Calculated properties

monoclinic C$_{9}$H$_{16}$N$_{2}$O$_{4}$S in P2$_{1}$ | r²SCAN+rVV10 | electron mass (along b) 3.8 m_e | electron mass (along a) 11 m_e